{"formula": "Ba11AlSb3As6", "sg": "Iba2", "xc": "r2SCAN meta-GGA", "computed energy gap [eV]": 1.24}